Simulation summary

formula	space group	system	method	remark	magnetic moment magnitude averaged over atoms [Bohr magnetons]	largest absolute magnetic moment on any atom [Bohr magnetons]
MoSi2	I4/mmm	disorder due to antisite defects, long-range order parameter 0.76, where 1 is ordered and 0 random, begun with parallel moments	r²SCAN on PBEsol geometries	this functional tends to overestimate metals' moments; relaxed without spin	0.00	0.00
NiSi	Pnma	V randomly substituted for Ni, 12.0 per 100 lattice sites, or 24% of the Ni sites, begun with parallel moments	LDA on PBEsol geometries	a cell changed shape, which a film might not allow	0.00	0.08